Relaxed structures from a DFT study of a free-standing (001) film of 6 cation layers cut from polar orthorhombic (Pca21) ZrO2; polar axis c, 1×2 cell, with 2 × (OH⁻ added on the positive face and H⁺ added on the negative face), doped with 2 Sc for Zr and 1 O vacancy per 53 Å² cell

They can include metastable forms, forms that only their symmetry keeps from distorting, and reference structures, such as a clean host or a free molecule. Many lattices were held, and may come from another functional. Learned potentials proposed many of the starting structures, and made any amorphous part.

A film (4 H, 49 O, 2 Sc and 22 Zr atoms), relaxed in r2SCAN+rVV10:
77
Lattice="5.0622 0 0 0 10.5463 0 0 0 30.4" pbc="T T F"
H 1.498 1.935 7
O 2.114 1.29 7.379
O 2.671 4.166 7.441
H 3.429 4.789 7.404
O 4.639 6.01 8.084
O 0.56 8.644 8.162
O 0.242 3.221 8.304
O 4.366 0.581 8.662
Zr 3.512 2.448 8.689
Zr 1.143 4.93 8.746
Zr 1.136 10.48 8.771
Zr 4.037 7.739 8.897
O 2.338 6.525 9.75
O 2.742 9.205 9.767
O 2.152 1.308 10.002
O 2.653 3.861 9.992
O 0.361 4.644 10.694
O 4.693 7.237 10.69
O 0.417 9.856 10.734
O 4.507 2.082 10.818
Zr 3.688 0.222 11.133
Zr 3.604 5.371 11.222
Zr 1.473 8.092 11.163
Zr 1.277 2.779 11.307
O 2.319 6.637 12.411
O 2.789 9.261 12.399
O 2.289 1.334 12.5
O 2.695 4.005 12.507
O 4.655 0.617 13.137
O 4.628 5.89 13.127
O 0.451 8.507 13.123
O 0.389 3.271 13.217
Zr 3.744 7.722 13.724
Zr 1.341 10.326 13.722
Zr 3.691 2.403 13.751
Zr 1.318 5.096 13.778
O 2.314 1.195 15.014
O 2.739 3.847 15.009
O 2.33 6.505 14.986
O 2.746 9.121 15.003
O 4.693 7.208 15.612
O 0.378 9.836 15.639
O 4.66 1.924 15.664
O 0.396 4.587 15.665
Zr 3.693 0.124 16.285
Zr 1.368 2.758 16.257
Zr 3.69 5.419 16.256
Zr 1.359 8.057 16.277
O 2.338 1.367 17.541
O 2.734 4.005 17.522
O 2.317 6.642 17.53
O 2.727 9.28 17.587
O 0.392 3.28 18.134
O 4.654 5.926 18.138
O 4.684 0.625 18.206
O 0.389 8.537 18.208
Zr 3.741 2.436 18.764
Zr 1.303 5.081 18.752
Zr 3.705 7.72 18.858
Zr 1.348 10.331 18.897
O 2.349 1.283 20.046
O 2.729 3.868 19.994
O 2.282 6.442 20.025
O 2.775 9.132 20.172
O 4.777 1.932 20.715
O 0.308 4.51 20.745
O 4.647 7.114 20.708
O 0.397 9.788 20.77
Sc 3.763 0.248 21.129
Sc 1.311 7.951 21.115
Zr 1.529 2.813 21.299
Zr 3.552 5.344 21.286
O 2.583 4.087 22.524
O 2.477 1.211 22.588
O 2.443 6.946 22.583
H 2.075 6.453 23.322
H 2.798 1.616 23.4

A film (4 H, 49 O, 2 Sc and 22 Zr atoms), relaxed in r2SCAN+rVV10:
77
Lattice="5.0622 0 0 0 10.5463 0 0 0 30.7" pbc="T T F"
H 1.508 1.984 6.984
O 2.121 1.338 7.366
O 2.68 4.212 7.428
H 3.438 4.836 7.392
O 4.649 6.056 8.067
O 0.568 8.693 8.152
O 0.249 3.266 8.286
O 4.373 0.626 8.644
Zr 3.522 2.493 8.676
Zr 1.151 4.974 8.731
Zr 1.143 10.53 8.756
Zr 4.042 7.784 8.877
O 2.345 6.572 9.727
O 2.75 9.254 9.751
O 2.161 1.353 9.993
O 2.659 3.905 9.979
O 0.368 4.69 10.679
O 4.698 7.287 10.673
O 0.425 9.909 10.721
O 4.515 2.128 10.799
Zr 3.697 0.268 11.121
Zr 1.479 8.143 11.144
Zr 3.609 5.419 11.203
Zr 1.283 2.823 11.293
O 2.325 6.685 12.383
O 2.796 9.311 12.38
O 2.297 1.385 12.498
O 2.702 4.051 12.495
O 4.662 0.667 13.128
O 4.635 5.935 13.102
O 0.462 8.561 13.11
O 0.39 3.312 13.198
Zr 3.697 2.45 13.746
Zr 3.75 7.768 13.697
Zr 1.353 10.379 13.712
Zr 1.318 5.135 13.757
O 2.338 6.546 14.942
O 2.324 1.242 15.031
O 2.74 3.885 15.001
O 2.759 9.173 14.978
O 0.402 4.618 15.649
O 4.699 7.25 15.574
O 0.387 9.896 15.623
O 4.671 1.971 15.669
Zr 3.686 5.457 16.223
Zr 1.368 8.099 16.234
Zr 3.717 0.176 16.289
Zr 1.37 2.805 16.267
O 2.724 4.048 17.521
O 2.331 6.687 17.466
O 2.749 9.323 17.545
O 2.335 1.414 17.587
O 4.674 5.978 18.059
O 0.411 8.614 18.134
O 0.372 3.303 18.162
O 4.666 0.662 18.285
Zr 1.299 5.12 18.737
Zr 3.7 2.513 18.846
Zr 3.75 7.751 18.766
Zr 1.39 10.386 18.852
O 2.308 6.53 19.919
O 2.721 3.966 20.028
O 2.826 9.164 20.109
O 2.306 1.294 20.169
O 4.701 7.165 20.604
O 0.296 4.625 20.673
O 0.479 9.801 20.744
O 4.697 1.969 20.765
Zr 3.841 0.158 21.133
Sc 1.334 2.999 21.153
Sc 1.423 7.908 21.16
Zr 3.508 5.563 21.278
O 2.498 6.848 22.438
O 2.592 3.949 22.584
O 3.279 10.472 23.001
H 2.303 4.316 23.425
H 3.329 9.838 23.716

A film (4 H, 49 O, 2 Sc and 22 Zr atoms), relaxed in r2SCAN+rVV10:
77
Lattice="5.0622 0 0 0 10.5463 0 0 0 30.9" pbc="T T F"
H 1.517 1.969 6.983
O 2.13 1.325 7.367
O 2.688 4.199 7.428
H 3.446 4.823 7.393
O 4.656 6.043 8.073
O 0.575 8.68 8.152
O 0.258 3.254 8.292
O 4.381 0.614 8.646
Zr 3.529 2.48 8.678
Zr 1.16 4.962 8.734
Zr 1.151 10.517 8.758
Zr 4.051 7.772 8.883
O 2.354 6.56 9.734
O 2.758 9.241 9.757
O 2.169 1.341 9.993
O 2.669 3.894 9.979
O 0.377 4.679 10.682
O 4.708 7.275 10.678
O 0.432 9.895 10.722
O 4.522 2.115 10.806
Zr 3.705 0.255 11.124
Zr 3.62 5.408 11.207
Zr 1.488 8.132 11.15
Zr 1.292 2.812 11.294
O 2.333 6.674 12.392
O 2.803 9.299 12.388
O 2.304 1.371 12.497
O 2.711 4.039 12.489
O 4.671 0.651 13.13
O 4.641 5.926 13.11
O 0.467 8.549 13.115
O 0.401 3.304 13.2
Zr 3.707 2.439 13.742
Zr 3.758 7.758 13.709
Zr 1.36 10.366 13.717
Zr 1.332 5.128 13.756
O 2.329 1.23 15.026
O 2.75 3.88 14.985
O 2.344 6.539 14.961
O 2.763 9.16 14.991
O 0.41 4.617 15.643
O 4.708 7.247 15.59
O 0.396 9.88 15.641
O 4.674 1.957 15.658
Zr 3.7 5.449 16.228
Zr 3.72 0.162 16.287
Zr 1.379 2.798 16.25
Zr 1.375 8.09 16.26
O 2.732 4.038 17.486
O 2.331 6.676 17.497
O 2.345 1.404 17.579
O 2.755 9.312 17.566
O 0.374 3.309 18.112
O 4.665 5.971 18.086
O 0.421 8.584 18.199
O 4.684 0.647 18.254
Zr 1.315 5.115 18.711
Zr 3.734 2.488 18.813
Zr 3.74 7.733 18.824
Zr 1.402 10.389 18.86
O 2.702 3.938 19.939
O 2.287 6.49 19.99
O 2.816 9.167 20.14
O 2.324 1.29 20.164
O 0.268 4.591 20.638
O 4.73 1.957 20.726
O 4.653 7.172 20.685
O 0.473 9.804 20.755
Sc 1.337 7.939 21.105
Zr 3.839 0.208 21.153
Sc 1.423 3.026 21.212
Zr 3.522 5.351 21.272
O 2.598 4.067 22.468
O 2.426 6.918 22.559
O 3.296 0.11 23.033
H 2.085 6.457 23.331
H 3.363 0.465 23.917

A film (4 H, 49 O, 2 Sc and 22 Zr atoms), relaxed in r2SCAN+rVV10:
77
Lattice="5.0622 0 0 0 10.5463 0 0 0 30.4" pbc="T T F"
H 1.523 1.961 6.999
O 2.134 1.318 7.386
H 3.448 4.818 7.416
O 2.69 4.194 7.454
O 4.659 6.036 8.088
O 0.57 8.677 8.168
O 0.26 3.248 8.311
O 4.383 0.611 8.677
Zr 3.53 2.477 8.701
Zr 1.159 4.956 8.755
Zr 1.153 10.51 8.777
Zr 4.051 7.763 8.901
O 2.355 6.553 9.758
O 2.757 9.234 9.764
O 2.167 1.339 10.01
O 2.669 3.89 10.009
O 0.375 4.675 10.7
O 4.708 7.267 10.696
O 0.437 9.888 10.745
O 4.524 2.116 10.823
Zr 3.706 0.253 11.136
Zr 3.62 5.402 11.234
Zr 1.492 8.122 11.167
Zr 1.29 2.81 11.317
O 2.339 6.668 12.422
O 2.808 9.292 12.389
O 2.306 1.371 12.505
O 2.712 4.039 12.534
O 4.664 0.656 13.146
O 4.654 5.917 13.13
O 0.47 8.537 13.131
O 0.402 3.305 13.223
Zr 3.767 7.745 13.726
Zr 1.359 10.366 13.717
Zr 3.701 2.445 13.764
Zr 1.329 5.118 13.8
O 2.324 1.239 15.024
O 2.355 6.52 14.994
O 2.767 9.154 14.966
O 2.75 3.876 15.064
O 4.701 7.221 15.634
O 0.403 9.868 15.622
O 4.688 1.971 15.655
O 0.403 4.613 15.696
Zr 1.394 8.075 16.239
Zr 3.718 0.173 16.257
Zr 1.366 2.8 16.311
Zr 3.698 5.43 16.301
O 2.359 6.677 17.534
O 2.749 9.308 17.509
O 2.334 1.397 17.555
O 2.744 4.04 17.62
O 4.674 0.678 18.146
O 0.405 8.589 18.117
O 0.409 3.289 18.242
O 4.699 5.933 18.215
Zr 3.762 7.742 18.765
Zr 1.322 10.382 18.758
Zr 3.718 2.474 18.876
Zr 1.362 5.089 18.911
O 2.296 1.197 20.041
O 2.366 6.589 20.047
O 2.747 9.172 19.993
O 2.792 3.889 20.194
O 4.662 1.869 20.726
O 4.795 7.237 20.714
O 0.324 9.81 20.745
O 0.414 4.55 20.786
Sc 1.326 2.709 21.13
Sc 3.778 5.553 21.137
Zr 3.569 0.101 21.294
Zr 1.545 8.118 21.3
O 2.596 9.39 22.528
O 2.46 1.705 22.596
O 2.495 6.521 22.592
H 2.091 1.214 23.336
H 2.817 6.931 23.401

A film (4 H, 49 O, 2 Sc and 22 Zr atoms), relaxed in r2SCAN+rVV10:
77
Lattice="5.0622 0 0 0 10.5463 0 0 0 30.9" pbc="T T F"
H 2.086 1.706 6.999
H 3.285 5.044 7.621
O 2.327 1.397 7.878
O 2.574 4.452 7.918
O 0.064 9.29 8.034
O 4.88 6.393 8.121
O 0.027 3.534 8.226
Zr 3.515 2.802 9.127
Zr 0.931 5.05 9.12
Zr 1.149 10.534 9.058
Zr 4.208 7.886 9.236
O 4.734 1.19 9.766
O 2.609 9.275 9.904
O 2.639 6.641 10.115
O 2.287 1.348 10.442
O 2.323 3.949 10.407
O 0.099 9.261 10.61
O 0.105 6.618 10.676
O 4.864 3.873 10.774
Zr 3.736 0.177 11.388
Zr 1.52 8.012 11.513
Zr 3.61 5.368 11.574
Zr 1.328 2.658 11.861
O 0.247 0.844 12.548
O 2.84 9.267 12.589
O 2.314 6.58 12.752
O 2.74 1.331 12.893
O 2.648 3.987 12.864
O 4.711 5.906 13.285
O 0.451 8.626 13.256
O 0.38 3.304 13.566
Zr 1.489 10.349 13.956
Sc 3.832 7.702 14.067
Sc 3.683 2.582 14.249
Zr 1.32 5.141 14.15
O 2.392 6.532 15.318
O 2.793 9.172 15.256
O 2.32 1.233 15.356
O 2.71 3.925 15.41
O 0.354 9.873 15.69
O 4.808 7.148 15.808
O 4.718 1.904 15.912
O 0.357 4.595 16.032
Zr 1.38 8.099 16.492
Zr 3.744 0.158 16.554
Zr 1.35 2.792 16.602
Zr 3.686 5.502 16.625
O 2.368 1.432 17.867
O 2.737 4.069 17.903
O 2.329 6.748 17.874
O 2.724 9.36 17.955
O 0.268 8.635 18.163
O 4.759 0.777 18.354
O 0.359 3.35 18.513
O 4.659 6.064 18.537
Zr 3.708 2.461 19.106
Zr 1.317 5.167 19.091
Zr 1.315 10.38 19.085
Zr 3.753 7.844 19.251
O 2.327 1.243 20.389
O 2.653 3.859 20.356
O 2.238 6.457 20.411
O 4.952 9.53 20.384
O 2.442 9.177 20.718
O 4.764 1.73 21.118
O 4.592 7.084 21.123
O 0.174 4.427 21.155
Zr 1.46 2.812 21.649
Zr 3.77 0.077 21.673
Zr 3.431 5.328 21.664
Zr 0.941 8.245 21.82
O 2.296 1.134 22.928
O 2.495 4.043 22.884
O 4.911 9.489 22.926
O 2.249 6.975 22.966
H 2.366 1.258 23.878
H 2.163 6.77 23.901

A film (4 H, 49 O, 2 Sc and 22 Zr atoms), relaxed in r2SCAN+rVV10:
77
Lattice="5.0622 0 0 0 10.5463 0 0 0 30.9" pbc="T T F"
H 2.068 1.712 6.998
H 3.278 5.039 7.629
O 2.317 1.396 7.873
O 2.568 4.443 7.919
O 0.064 9.277 8.042
O 4.864 6.379 8.138
O 0.023 3.52 8.22
Zr 3.509 2.789 9.127
Zr 0.923 5.031 9.119
Zr 1.146 10.536 9.062
Zr 4.208 7.888 9.243
O 4.728 1.184 9.763
O 2.602 9.258 9.9
O 2.631 6.63 10.131
O 2.286 1.337 10.436
O 2.322 3.938 10.413
O 0.102 9.265 10.616
O 0.101 6.625 10.697
O 4.863 3.879 10.766
Zr 3.744 0.193 11.423
Zr 1.532 8.033 11.488
Zr 3.607 5.347 11.556
Zr 1.335 2.625 11.885
O 0.244 0.863 12.543
O 2.876 9.233 12.592
O 2.357 6.62 12.776
O 2.743 1.358 12.885
O 2.645 4.01 12.874
O 0.441 8.582 13.25
O 4.713 5.914 13.301
O 0.378 3.32 13.578
Zr 3.826 7.749 14.028
Sc 1.482 10.385 13.995
Zr 1.327 5.122 14.168
Sc 3.689 2.561 14.253
O 2.399 6.534 15.326
O 2.794 9.155 15.263
O 2.337 1.235 15.368
O 2.722 3.924 15.416
O 0.342 9.848 15.719
O 4.803 7.15 15.787
O 4.729 1.907 15.926
O 0.372 4.603 16.047
Zr 1.376 8.122 16.507
Zr 3.748 0.161 16.551
Zr 1.367 2.771 16.602
Zr 3.686 5.479 16.645
O 2.366 1.427 17.887
O 2.741 4.058 17.911
O 2.331 6.737 17.877
O 2.72 9.351 17.956
O 0.271 8.612 18.186
O 4.757 0.764 18.368
O 0.36 3.339 18.522
O 4.657 6.05 18.537
Zr 3.714 2.448 19.122
Zr 1.316 5.153 19.094
Zr 1.315 10.374 19.095
Zr 3.745 7.832 19.26
O 2.323 1.229 20.406
O 2.649 3.846 20.366
O 2.237 6.442 20.414
O 4.952 9.525 20.398
O 2.442 9.162 20.725
O 4.759 1.721 21.131
O 4.59 7.072 21.126
O 0.17 4.415 21.165
Zr 3.766 0.065 21.685
Zr 1.457 2.801 21.661
Zr 3.428 5.316 21.67
Zr 0.935 8.235 21.827
O 2.291 1.12 22.942
O 2.493 4.033 22.893
O 4.904 9.473 22.939
O 2.244 6.961 22.97
H 2.354 1.235 23.894
H 2.152 6.748 23.902

A film (4 H, 49 O, 2 Sc and 22 Zr atoms), relaxed in r2SCAN+rVV10:
77
Lattice="5.0622 0 0 0 10.5463 0 0 0 31.1" pbc="T T F"
H 2.047 1.402 7.013
H 3.241 4.956 7.838
O 2.245 1.222 7.936
O 2.497 4.359 8.032
O 0.024 9.186 8.203
O 4.869 6.288 8.384
O 5.061 3.473 8.593
Zr 3.388 2.637 9.142
Zr 1.093 10.444 9.25
Zr 0.973 5.022 9.404
Zr 4.174 7.831 9.43
O 4.664 1.126 9.88
O 2.573 9.181 10.083
O 2.583 6.528 10.297
O 2.233 1.277 10.565
O 2.569 3.83 10.567
O 0.081 9.25 10.784
O 0.055 6.683 10.921
O 0.117 4.056 11.179
Zr 3.753 0.183 11.59
Zr 1.525 8.019 11.689
Zr 3.651 5.316 11.764
Zr 1.395 2.613 12.082
O 0.302 0.844 12.667
O 2.886 9.234 12.771
O 2.394 6.618 12.953
O 2.822 1.359 13.051
O 2.693 4.007 13.07
O 0.455 8.58 13.429
O 4.731 5.898 13.541
O 0.473 3.247 13.852
Zr 3.838 7.746 14.218
Sc 1.51 10.385 14.174
Zr 1.357 5.108 14.357
Sc 3.73 2.567 14.461
O 2.808 9.159 15.443
O 2.364 1.24 15.539
O 2.408 6.541 15.508
O 2.766 3.938 15.609
O 0.36 9.861 15.889
O 4.806 7.173 15.989
O 4.736 1.918 16.157
O 0.408 4.622 16.25
Zr 3.767 0.16 16.741
Zr 1.392 8.13 16.696
Zr 1.391 2.782 16.782
Zr 3.71 5.493 16.834
O 2.379 1.431 18.065
O 2.765 4.064 18.098
O 2.353 6.745 18.063
O 2.736 9.357 18.141
O 0.285 8.626 18.367
O 4.767 0.759 18.567
O 0.388 3.341 18.713
O 4.68 6.059 18.731
Zr 3.736 2.454 19.298
Zr 1.338 5.156 19.283
Zr 1.337 10.383 19.285
Zr 3.767 7.839 19.452
O 2.681 3.852 20.55
O 2.354 1.236 20.589
O 2.265 6.449 20.6
O 4.981 9.524 20.588
O 2.469 9.168 20.911
O 4.791 1.725 21.322
O 0.203 4.423 21.347
O 4.617 7.078 21.318
Zr 1.487 2.806 21.844
Zr 3.798 0.071 21.873
Zr 3.459 5.321 21.855
Zr 0.965 8.239 22.017
O 2.318 1.123 23.124
O 2.524 4.037 23.078
O 4.936 9.48 23.127
O 2.274 6.963 23.157
H 2.37 1.228 24.078
H 2.177 6.741 24.087

A film (4 H, 49 O, 2 Sc and 22 Zr atoms), relaxed in r2SCAN+rVV10:
77
Lattice="5.0622 0 0 0 10.5463 0 0 0 30.5" pbc="T T F"
H 1.945 1.959 7.006
O 2.576 1.313 7.362
O 3.163 4.184 7.42
H 3.92 4.805 7.361
O 0.113 6.067 7.957
O 0.707 3.242 8.222
O 1.182 8.619 8.419
O 4.855 0.577 8.536
Zr 3.99 2.465 8.672
Zr 1.611 4.929 8.697
Zr 1.614 0.02 8.793
Zr 4.529 7.733 8.841
O 2.858 6.535 9.646
O 3.314 9.264 9.752
O 2.626 1.334 9.994
O 3.079 3.868 9.974
O 0.773 4.682 10.631
O 0.104 7.274 10.647
O 4.986 2.072 10.681
Zr 1.991 8.097 10.922
O 0.919 9.903 10.879
Zr 4.145 0.261 11.182
Zr 1.686 2.839 11.302
Zr 4.036 5.405 11.265
O 2.627 6.698 12.285
O 2.714 1.408 12.448
O 3.114 9.241 12.393
O 3.063 4.044 12.481
O 5.012 0.689 13.098
O 4.955 6.015 13.083
O 0.654 3.346 13.225
Sc 1.683 5.149 13.602
Zr 1.732 10.401 13.587
Zr 3.967 2.481 13.844
Zr 3.953 7.672 13.83
O 0.676 8.664 13.911
O 2.414 1.228 14.942
O 2.45 6.547 14.892
O 2.857 3.942 15.03
O 2.94 9.255 15.064
O 4.768 1.849 15.66
O 4.734 7.088 15.729
Zr 1.418 8.091 16.061
Sc 1.48 2.784 16.155
Zr 3.656 0.245 16.449
Zr 3.609 5.428 16.416
O 0.328 4.468 16.54
O 0.35 9.748 16.625
O 2.057 6.645 17.448
O 2.131 1.352 17.508
O 2.616 3.911 17.652
O 2.584 9.174 17.71
O 4.422 0.835 18.362
O 4.344 6.097 18.355
Zr 1.021 5.035 18.599
Zr 1.081 10.349 18.68
Zr 3.278 2.434 19.043
Zr 3.197 7.635 19.078
O 5.04 3.418 19.243
O 4.942 8.771 19.32
O 1.646 6.494 20.042
O 1.798 1.247 20.077
O 2.223 3.978 20.178
O 2.171 9.247 20.414
O 4.147 1.717 21.026
O 3.948 7.038 20.999
Zr 0.508 8.096 21.248
Zr 0.752 2.969 21.355
Zr 3.042 0.217 21.575
Zr 2.811 5.316 21.646
O 4.567 4.459 21.751
O 4.59 9.609 22.124
O 1.887 3.96 22.742
O 1.625 6.962 22.703
O 1.757 1.305 22.781
H 2.096 2.004 23.366
H 1.197 6.619 23.494

A film (4 H, 49 O, 2 Sc and 22 Zr atoms), relaxed in r2SCAN+rVV10:
77
Lattice="5.0622 0 0 0 10.5463 0 0 0 30.5" pbc="T T F"
H 1.696 2 7.006
O 2.3 1.361 7.412
H 3.591 4.878 7.447
O 2.834 4.253 7.488
O 4.804 6.094 8.102
O 0.723 8.73 8.229
O 0.408 3.305 8.332
O 4.535 0.66 8.742
Zr 3.678 2.544 8.738
Zr 1.315 0.025 8.814
Zr 1.297 5.014 8.786
Zr 4.194 7.812 8.929
O 2.494 6.613 9.793
O 2.912 9.289 9.786
O 2.309 1.409 10.032
O 2.806 3.955 10.041
O 0.502 4.741 10.729
O 4.849 7.335 10.729
O 4.672 2.187 10.822
O 0.623 9.959 10.81
Zr 3.884 0.319 11.136
Zr 1.637 8.161 11.183
Zr 1.427 2.887 11.347
Zr 3.746 5.462 11.297
O 2.951 9.35 12.403
O 2.488 1.435 12.497
O 2.442 6.739 12.453
O 2.813 4.109 12.566
O 4.825 0.693 13.136
O 4.757 5.994 13.172
O 0.501 3.347 13.258
O 0.567 8.641 13.265
Zr 1.568 10.449 13.615
Zr 1.429 5.171 13.842
Zr 3.86 7.809 13.827
Zr 3.834 2.448 13.857
O 2.322 1.253 15.019
O 2.449 6.558 15.007
O 2.734 9.251 15.045
O 2.817 3.892 15.075
O 4.755 1.829 15.641
O 0.458 4.644 15.747
O 4.762 7.355 15.684
Zr 1.418 2.731 16.267
Zr 3.727 5.519 16.293
Sc 1.468 8.144 16.329
Sc 3.651 0.112 16.377
O 0.449 9.985 16.95
O 2.192 6.644 17.55
O 2.538 1.369 17.632
O 2.742 4.046 17.572
O 2.819 9.18 17.781
O 0.297 3.191 18.025
O 4.562 6.044 18.196
Zr 1.204 5.039 18.605
Zr 1.356 10.367 18.832
Zr 3.641 2.643 19.025
Zr 3.48 7.644 19.053
O 0.216 8.636 19.34
O 4.814 0.918 19.674
O 2.184 3.823 20.022
O 2.02 6.357 20.056
O 2.343 1.316 20.185
O 2.504 9.138 20.415
O 4.675 3.878 20.567
O 4.38 6.756 20.954
Zr 0.902 7.93 21.257
Zr 3.128 5.102 21.361
Zr 3.708 0.219 21.48
Zr 1.161 2.513 21.522
O 5.046 9.402 22.171
O 4.574 1.755 22.296
O 2.128 3.876 22.578
O 2.054 6.715 22.603
O 2.054 0.749 22.662
H 1.321 0.126 22.814
H 1.805 6.455 23.494

A film (4 H, 49 O, 2 Sc and 22 Zr atoms), relaxed in r2SCAN+rVV10:
77
Lattice="5.0622 0 0 0 10.5463 0 0 0 30.9" pbc="T T F"
H 2 1.568 7.023
H 0.257 8.872 7.235
O 2.273 1.266 7.893
O 2.12 4.06 7.98
O 5.027 9.415 7.974
O 0.127 6.754 8.1
Zr 1.1 5.389 9.069
Sc 1.116 0.059 9.173
Zr 3.123 2.827 9.178
Sc 4.186 7.926 9.325
O 4.495 4.309 9.614
O 4.636 1.281 9.748
O 2.62 6.624 10.027
O 2.643 9.33 10.023
O 2.17 1.405 10.488
O 2.07 3.993 10.591
O 0.142 9.327 10.64
O 0.081 6.656 10.823
Zr 3.771 0.207 11.286
Zr 1.6 8.001 11.397
Zr 3.724 5.154 11.494
Zr 1.346 2.607 12.033
O 4.534 3.229 11.997
O 2.94 9.219 12.648
O 2.517 6.592 12.692
O 0.204 0.78 12.812
O 2.756 1.26 12.894
O 2.558 4.051 12.984
O 4.8 5.712 13.345
O 0.562 8.501 13.281
Zr 3.91 7.635 13.943
Zr 1.59 10.285 13.963
Zr 3.891 2.554 14.124
O 0.788 3.093 14.226
Zr 1.418 5.166 14.288
O 2.52 1.159 15.31
O 2.588 6.508 15.324
O 2.948 9.063 15.282
O 3.041 3.908 15.423
O 5.004 7.04 15.691
O 0.512 9.819 15.727
O 4.766 1.84 16.046
O 0.66 4.655 16.293
Zr 1.48 2.722 16.504
Zr 1.5 8.04 16.524
Zr 3.861 0.059 16.597
Zr 3.854 5.439 16.684
O 2.423 1.334 17.823
O 2.885 3.956 17.885
O 2.458 6.657 17.859
O 2.788 9.268 17.981
O 0.314 8.537 18.125
O 4.807 0.644 18.409
O 0.487 3.216 18.542
O 4.757 5.983 18.593
Zr 1.428 5.037 19.036
Zr 3.798 2.369 19.07
Zr 1.402 10.306 19.107
Zr 3.837 7.758 19.301
O 2.744 3.758 20.337
O 2.433 1.145 20.369
O 2.322 6.35 20.381
O 5.044 9.397 20.384
O 2.529 9.078 20.735
O 4.872 1.609 21.124
O 0.258 4.318 21.17
O 4.66 6.989 21.171
Zr 1.545 2.719 21.633
Zr 3.517 5.221 21.65
Zr 3.867 10.526 21.677
Zr 1.03 8.138 21.842
O 2.39 1.029 22.912
O 2.586 3.937 22.873
O 5.01 9.4 22.933
O 2.321 6.846 22.969
H 2.45 1.147 23.864
H 2.187 6.561 23.877

A film (4 H, 49 O, 2 Sc and 22 Zr atoms), relaxed in r2SCAN+rVV10:
77
Lattice="5.0622 0 0 0 10.5463 0 0 0 30.8" pbc="T T F"
H 1.866 3.795 6.978
H 0.135 9.069 7.096
O 2.147 4.181 7.812
O 2.235 1.412 7.937
O 4.99 9.467 7.945
O 0.093 6.77 8.03
Sc 1.184 0.151 9.038
Zr 3.142 2.648 9.14
Zr 1.019 5.465 9.07
Sc 4.169 7.991 9.261
O 4.461 4.337 9.519
O 4.66 1.317 9.753
O 2.596 6.64 9.971
O 2.646 9.334 9.96
O 2.183 1.353 10.512
O 2.045 3.946 10.464
O 0.135 9.317 10.586
O 0.07 6.647 10.741
Zr 3.791 0.18 11.272
Zr 1.59 8.022 11.336
Zr 3.684 5.134 11.401
O 4.519 3.241 11.932
Zr 1.329 2.606 11.972
O 2.493 6.596 12.628
O 2.927 9.217 12.595
O 0.199 0.788 12.774
O 2.756 1.261 12.872
O 2.527 4.062 12.895
O 0.544 8.513 13.226
O 4.779 5.719 13.272
Zr 3.894 7.627 13.881
Zr 1.582 10.291 13.923
Zr 3.877 2.564 14.074
O 0.776 3.102 14.164
Zr 1.397 5.178 14.214
O 2.935 9.071 15.228
O 2.497 1.169 15.275
O 2.567 6.515 15.263
O 3.02 3.923 15.354
O 4.986 7.047 15.63
O 0.497 9.83 15.679
O 4.747 1.852 15.99
O 0.637 4.663 16.227
Zr 1.463 2.733 16.448
Zr 3.843 0.069 16.548
Zr 1.482 8.048 16.468
Zr 3.835 5.447 16.623
O 2.405 1.346 17.777
O 2.865 3.966 17.823
O 2.44 6.667 17.8
O 2.77 9.277 17.927
O 0.295 8.547 18.069
O 4.79 0.657 18.357
O 0.467 3.229 18.484
O 4.738 5.993 18.534
Zr 3.78 2.38 19.017
Zr 1.41 5.048 18.978
Zr 1.386 10.316 19.054
Zr 3.82 7.768 19.245
O 2.416 1.156 20.318
O 2.725 3.771 20.279
O 2.303 6.362 20.324
O 5.025 9.408 20.329
O 2.51 9.09 20.681
O 4.855 1.62 21.072
O 0.239 4.328 21.115
O 4.642 6.999 21.113
Zr 1.528 2.729 21.579
Zr 3.499 5.232 21.593
Zr 3.849 10.537 21.624
Zr 1.012 8.148 21.786
O 2.57 3.948 22.817
O 2.375 1.044 22.861
O 2.303 6.857 22.912
O 4.993 9.41 22.878
H 2.442 1.17 23.811
H 2.174 6.576 23.822

A film (4 H, 49 O, 2 Sc and 22 Zr atoms), relaxed in r2SCAN+rVV10:
77
Lattice="5.0622 0 0 0 10.5463 0 0 0 30.2" pbc="T T F"
H 1.456 2.229 7.022
H 4.28 5.411 7.018
O 2.19 1.581 7.103
O 4.675 6.136 7.509
O 0.217 3.505 7.711
O 4.561 0.584 8.033
O 0.767 8.607 8.001
Zr 3.789 2.387 8.37
Zr 1.304 10.47 8.394
Sc 4.072 7.842 8.528
Sc 1.102 5.121 8.627
O 2.683 3.932 9.382
O 2.428 6.589 9.387
O 2.912 9.276 9.453
O 2.317 1.296 9.662
O 4.81 7.169 10.238
O 4.659 2.05 10.312
O 0.371 4.605 10.368
O 0.523 9.949 10.355
Zr 1.505 8.127 10.693
Zr 3.758 0.193 10.837
Zr 3.626 5.458 10.795
Zr 1.402 2.788 10.877
O 2.754 4.023 12.048
O 2.337 6.667 12.012
O 2.818 9.273 12.05
O 2.365 1.377 12.134
O 4.655 5.907 12.72
O 0.459 8.545 12.698
O 4.709 0.66 12.754
O 0.447 3.278 12.799
Zr 3.78 7.729 13.326
Zr 1.386 10.339 13.332
Zr 3.742 2.455 13.381
Zr 1.342 5.113 13.351
O 2.353 1.219 14.639
O 2.756 3.876 14.616
O 2.367 6.494 14.593
O 2.797 9.133 14.643
O 4.697 1.953 15.243
O 4.743 7.188 15.17
O 0.419 9.861 15.199
O 0.408 4.601 15.28
Zr 3.746 0.146 15.877
Zr 1.382 2.79 15.873
Zr 3.714 5.454 15.889
Zr 1.382 8.048 15.855
O 2.371 1.4 17.155
O 2.752 4.029 17.153
O 2.361 6.688 17.164
O 2.779 9.32 17.294
O 0.351 8.542 17.579
O 4.765 0.736 17.676
O 0.378 3.32 17.78
O 4.676 6.007 17.817
Zr 3.731 2.426 18.39
Zr 1.336 5.13 18.377
Zr 1.335 10.339 18.398
Zr 3.766 7.796 18.567
O 2.679 3.826 19.631
O 2.342 1.215 19.686
O 2.277 6.419 19.691
O 4.97 9.531 19.72
O 2.459 9.151 20.046
O 4.771 1.723 20.425
O 0.205 4.406 20.419
O 4.621 7.057 20.429
Zr 1.478 2.787 20.932
Zr 3.458 5.296 20.945
Zr 3.782 0.064 20.988
Zr 0.945 8.24 21.145
O 2.291 1.12 22.23
O 2.519 4.017 22.164
O 2.259 6.94 22.254
O 4.909 9.47 22.255
H 2.36 1.257 23.179
H 2.168 6.709 23.182
